First-principles data

HSE06 predicts that SnGeTe₂S₂ (space group C2) has a calculated band gap of 1.73 eV.
CAM-B3LYP gives AgZnCdAlS4 (space group I-4) a calculated band gap of 5.48 eV.
PBEsol predicts that the (111) surface of SrTl3 (space group Pm-3m) (8.4 Å film) has a calculated band gap of 0.00 eV.
r2SCAN+SOC predicts that the (110) surface of Sn₃InAg (space group C2/m) (12.7 Å slab) has a calculated band gap of 0.00 eV.